| formula | system | functional | remark | result |
|---|---|---|---|---|
| gas-phase dissociative ionization e⁻ + Ge(allyl)Me3 → GeMe3⁺ + allyl + 2 e⁻ | - | PBE0-D3(BJ)//ωB97X-D3(BJ) | not checked against measurements | thermodynamic threshold energy at 0 K 8.93 eV |
| single Bi adatom on a free-standing pristine 1H-NbS2 monolayer | TS for passing through the sheet | rev-vdW-DF2 | - | energy cost of deforming the sheet 5.66 eV |
| c-Si | migration of the O interstitial, path: the lowest for long-range travel, charge 0 | DFT (r2SCAN) | a doubtful electronic state; a loosely converged saddle; this method missed its lab check | migration energy at -1% strain under uniaxial stress along [110], most favorable orientation 2.496 eV |
| reaction 1/2 [RuF5]2(g) + 9/8 Si2H6(g) → RuSi(s) + 5/4 SiF4(g) + 27/8 H2(g) | - | RPBE//rev-vdW-DF2 | this method missed its lab check, putting depositions too far uphill | ZPE-uncorrected reaction energy (electronic energies only) -10.67 eV; reaction free energy at 200 °C with each gas at 1 bar -12.26 eV; reaction free energy at 300 °C with each gas at 1 bar -12.57 eV; reaction free energy at 400 °C with each gas at 1 bar -12.87 eV |
| a 3-layer stack of H-MoTe2 in AbA BcB CbC stacking | sites lettered from the bottom, anions in capitals | rev-vdW-DF2 with spin-orbit coupling | not checked against measurements | ΔV (electrostatic potential averaged over atomic sites, layer 2 − layer 1, counted from the bottom) -47.3 mV; ΔV (electrostatic potential averaged over atomic sites, layer 3 − layer 2, counted from the bottom) -10.2 mV |
| gas-phase ion-pair dissociation e⁻ + NiO(OH) → Ni(OH)⁺ + O⁻ + e⁻ | - | r²SCAN-D4//ωB97X-D3(BJ) | not checked against measurements | thermodynamic threshold energy at 0 K 11.23 eV |
| hexafluoroacetylacetone (enol) adsorbed on amorphous Al2O3 with 7.2 OH per nm² | adsorbed as the whole molecule, 0.90 per square nanometre | r²SCAN+rVV10 | not checked against measurements; one small patch, and a learned potential made the glass; the surface is metastable, as it has a lower form | adsorption energy (negative if bound) -1.40 eV |
| a free-standing (110) film of 5 cation layers cut from tetragonal (P42/nmc) HfO2 | indexed on a 3.6 × 3.6 × 5.2 Å cell, bare, held to its symmetry | HSE06 on r²SCAN+rVV10 geometries | this method missed its lab check; keeps its phase only while its symmetry is held; the k-mesh can miss a band edge | bulk-referenced ionization potential (average of the two surfaces) 9.02 eV |